DFT results

Formula; Method; Remark; Result
Cmc21 Ca3Ti2O7(100) on P4/nmm BiOF(001); r2SCAN+rVV10; -; "work of separation per unit area 1.29 J/m^2; shortest film–substrate distance 2.24 angstrom; interface dipole potential step ΔV -1.22 eV"
Fm-3m LaMg3 (110) deposited on Fm-3m Cu (110), coincidence cell 3; r2SCAN+rVV10; -; "work of separation per unit area 2.54 J/m^2; shortest film–substrate distance 2.48 angstrom; Φ(film) − Φ(substrate) -0.949 eV"
P63/mmc Tl (10-10) deposited on P21 HfZrO4 (001) [ferroelectric hafnia (100)]; r2SCAN+rVV10; this method failed a lab check: work of separation; work of separation per unit area 0.493 J/m^2
Pbca HfO2(010) on I41/a CaZnF4(001); r2SCAN+rVV10; -; "work of separation per unit area 2.51 J/m^2; shortest film–substrate distance 1.94 angstrom; interface dipole potential step ΔV 0.0200 eV"
Pa-3 MgSe2 (110) deposited on I41/amd HfSiO4 (101); r2SCAN+rVV10; -; "work of separation per unit area 1.53 J/m^2; shortest film–substrate distance 2.01 angstrom; interface dipole potential step ΔV 2.12 eV"
P-3m1 CaMg2N2(0001) on P-3m1 Ge2As2Te5(0001); r2SCAN+rVV10; -; "work of separation per unit area 0.518 J/m^2; shortest film–substrate distance 2.99 angstrom; interface dipole potential step ΔV -0.887 eV"
R-3m RbLaO2 (10-14) deposited on Fm-3m RbH (100); r2SCAN+rVV10; -; "work of separation per unit area 0.247 J/m^2; shortest film–substrate distance 2.89 angstrom; interface dipole potential step ΔV 0.129 eV"
I-42d AgAlTe2 (110) deposited on R-3m Ca2PI (10-14), coincidence cell 3; r2SCAN+rVV10; -; "work of separation per unit area 0.638 J/m^2; shortest film–substrate distance 2.33 angstrom; interface dipole potential step ΔV 1.55 eV"
P63/mmc Sr(10-11) on P63/mmc SrAgP(10-10), fit 2; r2SCAN+rVV10; this method failed a lab check: work of separation; work of separation per unit area 1.26 J/m^2
Pmn21 WTe2 (001) deposited on Pmmn Cu3Al (021); r2SCAN+rVV10; -; "work of separation per unit area 0.595 J/m^2; shortest film–substrate distance 2.47 angstrom; Φ(film) − Φ(substrate) -0.189 eV"
Cmc21 Si2N2O (010) deposited on P63mc BeO (11-20); r2SCAN+rVV10; -; "work of separation per unit area 2.70 J/m^2; shortest film–substrate distance 1.64 angstrom; interface dipole potential step ΔV 1.08 eV"
C2/c V2Se9(110) on C2/m Ga2O3(100); r2SCAN+rVV10; -; "work of separation per unit area 0.235 J/m^2; shortest film–substrate distance 2.05 angstrom; interface dipole potential step ΔV 0.218 eV"
BL Cr3Te4; r2SCAN+rVV10; this method failed a lab check: work of separation; separation energy per unit area 0.384 J/m^2
P-3m1 Ta2C (01-11) deposited on Im-3 IrAs3 (110); r2SCAN+rVV10; this method failed a lab check: work of separation; work of separation per unit area 2.76 J/m^2
P4132 Ta3Al2C (100) deposited on Fm-3m TiC (100); r2SCAN+rVV10; -; "work of separation per unit area 3.77 J/m^2; shortest film–substrate distance 1.42 angstrom; Φ(film) − Φ(substrate) -0.281 eV"
Cmm2 V2MoO8(100) on Fd-3m Si(111), fit 3; r2SCAN+rVV10; -; "work of separation per unit area 2.61 J/m^2; shortest film–substrate distance 1.65 angstrom; interface dipole potential step ΔV 1.73 eV"
P63/mmc Ti2GaC(0001) on Pbcn BiVO4(010); r2SCAN+rVV10; this method failed a lab check: work of separation; work of separation per unit area 3.72 J/m^2
Pnma SrCO3 (100) deposited on Pnma Ca2Ge (100); r2SCAN+rVV10; -; "work of separation per unit area 0.772 J/m^2; shortest film–substrate distance 2.25 angstrom; interface dipole potential step ΔV -0.562 eV"
Fm-3m Al(111) on C2/m Pt3Si(11-1); r2SCAN+rVV10; -; "work of separation per unit area 3.61 J/m^2; shortest film–substrate distance 2.42 angstrom; Φ(film) − Φ(substrate) -1.37 eV"
P-3m1 Pr2O2Se(0001) on Fd-3m Ge(111); r2SCAN+rVV10; -; "work of separation per unit area 0.675 J/m^2; shortest film–substrate distance 3.29 angstrom; interface dipole potential step ΔV -0.229 eV"
Fm-3m Pd (100) deposited on P63mc GaN (10-10); r2SCAN+rVV10; this method failed a lab check: work of separation; work of separation per unit area 2.71 J/m^2
Fm-3m Xe (111) deposited on P-3m1 Ge2Sb2Te5 (0001); r2SCAN+rVV10; -; "work of separation per unit area 0.179 J/m^2; shortest film–substrate distance 4.35 angstrom; interface dipole potential step ΔV -0.137 eV"
P63/mmc YCuO2 (11-22) deposited on I-4 ZnIn2Te4 (001), coincidence cell 2; r2SCAN+rVV10; -; "work of separation per unit area 1.32 J/m^2; shortest film–substrate distance 2.05 angstrom; interface dipole potential step ΔV -0.196 eV"
Pna21 MgGeN2 (010) deposited on Cmcm Ta3N5 (110); r2SCAN+rVV10; -; "work of separation per unit area 1.73 J/m^2; shortest film–substrate distance 1.88 angstrom; interface dipole potential step ΔV -0.303 eV"